Bi1 O3 Sb1(110) slab (P21212) / DFT-r2SCAN / E_vac − E_VBM 5.20 eV
O7 Sb2 Si2 (C2/m) / DFT-r2SCAN / hydrogenic acceptor binding energy 141.6 meV / orbit radius of an acceptor-bound hole in the hydrogenic model 3.6 angstrom / E_b (hydrogenic donor) 79.4 meV / a_B* of a hydrogen-like donor 6.1 angstrom / effective static dielectric constant seen by a point charge 15.4
H3 Na1 O6 Sn2 (Cm) / r2SCAN+rVV10 / theoretical density 4.69 g/cm^3 / signed distance to the hull of all other phases (positive above) 44 meV per atom / cohesive energy 4.29 eV per atom
magnesium sesquicarbide (C2/m) / DFT-r2SCAN / shear modulus of elasticity 69 GPa / E-modulus 172 GPa
Ge4 Mg1 Ni8 Zn11 (P1) / r2SCAN+rVV10 / enthalpy of formation -0.21 eV per atom
SbBO4 (I41/amd) / DFT-r2SCAN / calculated electronic band gap 2.40 eV
Bi1 Li3 O4 (P42/mnm) / r2SCAN+rVV10 / enthalpy of formation -1.72 eV per atom
As4 Li1 Na3 Pt4 S8 (P1) / DFT-r2SCAN / energy separation between the highest and second-highest valence bands at the VBM k-point 0.01 eV
Ga2 Zr1(103) slab (Imma) / DFT-r2SCAN / E_surf 1.30 J/m^2
La4 Pd2 Te8 Th1 (C2) / G0W0 from r2SCAN (with r2SCAN's spin-orbit coupling added) / calculated lowest direct G₀W₀ quasiparticle gap including SOC 1.17 eV / calculated E_g,dir − E_g (G0W0+SOC) 0.05 eV
Ag2 Sb1 Tb5 (Pna21) / r2SCAN+rVV10 (remark: 4f levels left out) / calculated electronic band gap 0.00 eV
Mn5CoN2 (Cmmm) / DFT-r2SCAN / enthalpy of formation -0.39 eV per atom
Cr2 Rb6 Se7(20-1) slab (C2) / r2SCAN+rVV10 / E_surf 0.22 J/m^2
Sr5Ge2Po2 (Cmce) / DFT-r2SCAN / net magnetic moment μ 0.00 μB per atom
Ca2Mg2Zn4As2Te3Se2 (R3m) / r2SCAN+rVV10 / shear modulus of elasticity 24 GPa / E-modulus 61 GPa
Rb1 Se4 Tm1 Zr1 (P-1), elements: metals / r2SCAN+rVV10 / lowest energy change on exchanging the positions of two dissimilar atoms 0.09 eV
C3 Mo1 Zr2(10-1) slab (C2/m) / DFT-r2SCAN / work function Φ 3.44 eV
LiGeTaO5 (P21/c) / DFT-r2SCAN / bulk modulus B 116 GPa
Cs2 Li1 O4 P1 (Pnma) / DFT-r2SCAN / shear modulus of elasticity 15 GPa / E-modulus 40 GPa
Al4 Bi1 Sb3 (P-43m) / r2SCAN+rVV10 / enthalpy of formation -0.17 eV per atom
Ba7 Cu4 Ir4 O24 Pd1 (Cmm2) / r2SCAN+U / net magnetic moment μ 0.00 μB per atom
Be3 W1(0001) slab (P-3m1), slab: large / DFT-r2SCAN / CO adsorption energy (r2SCAN) -0.90 eV
Hg1 Mg1 Te2 (R3m), temperature: 300 / r2SCAN+rVV10 / lattice thermal conductivity along the most conductive direction at 300 K (BTE, r2SCAN) 1.76 W/mK / isotopically pure average lattice thermal conductivity at 300 K (r2SCAN, BTE) 1.53 W/mK / r2SCAN BTE 4ph share of heat-carrying phonon scattering at T = 300 K 33.9 % / r2SCAN BTE mean free path Λ_50 at 50% thermal conductivity accumulation at 300 K 16.1 nm / aa component of the lattice thermal conductivity tensor at 300 K (BTE with r2SCAN force constants) 1.76 W/mK / κ_L along b at 300 K (r2SCAN, phonon BTE) 1.76 W/mK
W3 Zn1 Zr1 (P4mm) / DFT-r2SCAN / theoretical density 14.02 g/cm^3 / signed distance to the hull of all other phases (positive above) 86 meV per atom / cohesive energy 6.28 eV per atom / total DOS at the Fermi energy 0.55 per eV per atom